F diffusion along the symmetrical [1-10] tilt boundary (Σ = 3, (111) boundary plane) in face-centred cubic Rh
functional: RPBE
remark: the same calculation in r2SCAN missed its lab check
E<sub>segr</sub> vs the solute in its ground-state site in bulk Rh (<0 = bound): -0.15 eV